Q: What does LAK on r²SCAN geometries give for a Zn atom (bonded to 3 O; to 4 O without the defect; 2.94 Å from the defect) at interstitial H (charge -1; as a hydroxyl; nearest metals Ga at 2.3 Å, Zn at 2.6 Å, In at 2.8 Å, In at 2.8 Å and Zn at 2.9 Å) in low-density a-InGaZnO4 (ρ = 5.53 g/cm³) (remark: such values missed their lab check; a learned potential made the glass; it may ionize in a larger cell; metals trap two of the electrons, and in HSE06 such forms are almost never as stable as charge +1; includes a lasting rearrangement of the glass)?
A: The quadrupole coupling C_Q of ⁶⁷Zn is 59.5 MHz.